r2SCAN+rVV10 shifted to the HSE06 gap predicts that BiGaTe₃ [P2₁/m] has a refractive index at 589 nm (at 20° from c) of 3.94, a refractive index at 589 nm (at 22° from a) of 4.48 and a refractive index at 589 nm (along b) of 4.53.

r2SCAN gives BiMo₂S₂ [P2₁/m] a reflectance (450 nm) of 45 %, a reflectance (550 nm) of 43 %, a reflectance (633 nm) of 42 % and a reflectance (650 nm) of 41 %.

r2SCAN + spin-orbit coupling gives K₂CaCeO₄ [P2/m] a valence spin splitting of 0.00 meV, a valence spin splitting coefficient α of 0.00 eV Å, a conduction spin splitting of 0.00 meV and a conduction spin splitting coefficient α of 0.00 eV Å.

r2SCAN gives Hf₃C₂S [P6₃/mmc] an elastic constant (C11) of 389 GPa, an elastic constant (C12) of 94.7 GPa, an elastic constant (C13) of 113 GPa, an elastic constant (C33) of 372 GPa and an elastic constant (C44) of 151 GPa.

r2SCAN gives Nb₂CuP [P2₁/m] a formation energy of -0.63 eV per atom.

r2SCAN+U gives V₃O₄F₂ [Pc] a magnetisation of 0.61 T.

r2SCAN gives Mg₂TaPt₃Sb₃ [Cc] an electron mass (at 14° from [10−1]) of 0.21 m_e, an electron mass (along b) of 0.30 m_e and an electron mass (at 14° from [101]) of 0.34 m_e.

r2SCAN predicts that HfTaCo [Ima2] has an electrons per atom (filled shells, Hf 5d) of 3.1, a band centre from the Fermi level (filled shells, Hf 5d) of -2.05 eV, an electrons per atom (filled shells, Ta 5d) of 4.0, a band centre from the Fermi level (filled shells, Ta 5d) of -1.98 eV, an electrons per atom (filled shells, Co 3d) of 7.9 and a band centre from the Fermi level (filled shells, Co 3d) of -2.01 eV.

r2SCAN gives Sr₄Ag [Fdd2] a bulk modulus of 15 GPa.

r2SCAN+U+rVV10 shifted to the HSE06 gap predicts that Mg₂VBr₆ [P-31m] has an onset of direct absorption at 1 per μm of 5.39 eV, a calculated onset above band gap of 0.99 eV, an onset of direct absorption at 10 per μm of 6.12 eV, a direct absorption at 589 nm of 0.00 per μm and an efficiency of an ideal solar cell 0.5 μm thick by direct absorption of 0.0 %.

r2SCAN gives SrCaCu [Cmcm] a volume of 33.9 Å³ per atom.

r2SCAN gives Y2Ni3CuAl4 [P-4m2] a resistivity times mean free path along worst axis of 16.6 ×10⁻¹⁶ Ω m².

r2SCAN+U predicts that CoTi₃V₂(PO₄)₆ [P1] has a field gradient Vzz (Co) of 10.1 ×10²¹ V/m², a field gradient's asymmetry (Co) of 0.32, a quadrupole coupling size (Co) of 102 MHz and a highest NQR line (Co) of 21.7 MHz.

r2SCAN gives SrRu2Ge2B [P4/mmm] an interband ε2 (0.5 eV) of 2.9, an interband ε2 (0.75 eV) of 12, an interband ε2 (1 eV) of 13, an interband ε2 (1.25 eV) of 30, an interband ε2 (1.5 eV) of 21 and an interband ε2 (2 eV) of 13.

r2SCAN predicts that Hf4ZnGa10Al [P4mm] has a field gradient Vzz (Zn) of 5.11 ×10²¹ V/m², a field gradient's asymmetry (Zn) of 0.00, a quadrupole coupling size (Zn) of 15.1 MHz, a highest NQR line (Zn) of 4.52 MHz, a field gradient Vzz (Al) of 3.52 ×10²¹ V/m² and a field gradient's asymmetry (Al) of 0.00.

r2SCAN+rVV10 predicts that Cs₃La₂US₆ [C2/m] has a sizes of spin moments (with spin-orbit coupling, U) of 2.41 μB.

r2SCAN+rVV10 predicts that SrCe₃S₆ [P2₁/m] has a spin polarisation of current of 100 %.

r2SCAN+U gives BaCrO3 [C2221] a bulk over shear modulus of 1.69, a longitudinal sound speed of 6.24 km/s, a transverse sound speed of 3.59 km/s, a mean sound speed of 3.99 km/s, a Debye temperature of 508 K and a minimum lattice thermal conductivity of 1.4 W/(m K).

r2SCAN gives VNiPt₄ [Cmmm] a unscreened plasma energy of free electrons of 4.39 eV, a least unscreened plasma energy over polarisations of 3.20 eV, a plasmonic quality −ε1/ε2 at 633 nm of 0.35, a sunlight absorbed by an opaque piece of 29 %, a daylight through a 10 nm film of 9 % and a width of hyperbolic range of 0.00 eV.

r2SCAN predicts that YNi₄Pt [F-43m] has a colour CIELAB (L*) of 82, a colour CIELAB (a*) of 0.00, a colour CIELAB (b*) of 0.00 and a colour CIELAB (C*) of 0.00.

r2SCAN+rVV10 predicts that Tl₅US₅ [C2/m] has an energy above hull of 52 meV/atom, a cohesive energy of 3.79 eV/atom, a density of 7.50 g/cm³ and a formation energy with spin-orbit coupling of -0.721 eV/atom.

r2SCAN gives HoScS₃ [Pnma] a bulk over shear modulus of 2.09, a longitudinal sound speed of 5.28 km/s, a transverse sound speed of 2.85 km/s, a mean sound speed of 3.18 km/s, a Debye temperature of 343 K and a minimum lattice thermal conductivity of 0.80 W/(m K).

r2SCAN+U predicts that Ba2LaFeO5 [P21/c] has a hole mass (at 20° from [10−1]) of 2.8 m_e, a hole mass (at 19° from [101]) of 5.6 m_e and a hole mass (along b) of 12 m_e.

r2SCAN predicts that Ca₂Pt₂Ge [Fdd2] has a states at the Fermi level of 0.35 per eV per atom.

r2SCAN+rVV10 gives BaCaNiZn [R3m] a reflectance (450 nm) of 50 %, a reflectance (550 nm) of 61 %, a reflectance (633 nm) of 61 % and a reflectance (650 nm) of 62 %.

r2SCAN+rVV10 gives Na₂TaCl₆ [P2₁/c] a nearest neighbours (Ta–Cl) of 2.39 Å and a nearest neighbours (Na–Cl) of 2.77 Å.

r2SCAN gives Ac₂CoSi₃ [Fmmm] a states at Fermi level with spin-orbit coupling of 0.44 per eV per atom.

r2SCAN gives Nb5CuSn3 [P63/mcm] a reflectance (450 nm) of 46 %, a reflectance (550 nm) of 51 %, a reflectance (633 nm) of 53 % and a reflectance (650 nm) of 53 %.

r2SCAN+U predicts that BiNiO3 [R3] has an electrons per atom (filled shells, O 2p) of 5.0 and a band centre from the valence band top (filled shells, O 2p) of -3.32 eV.

r2SCAN gives Cu4AuSb [F-43m] (remark: metallic, and in good metals electrons carry most of the heat) a bulk over shear modulus of 3.29, a longitudinal sound speed of 4.09 km/s, a transverse sound speed of 1.90 km/s, a mean sound speed of 2.14 km/s, a Debye temperature of 262 K and a minimum lattice thermal conductivity of 0.74 W/(m K).

r2SCAN shifted to the HSE06 gap predicts that Bi₂NpO₆ [Pnnm] has a refractive index at 589 nm (along a) of 2.20, a refractive index at 589 nm (along b) of 2.36 and a refractive index at 589 nm (along c) of 2.26.

r2SCAN gives KCrOsO₆ [P312] a mean electron effective mass of 8.70 electron masses.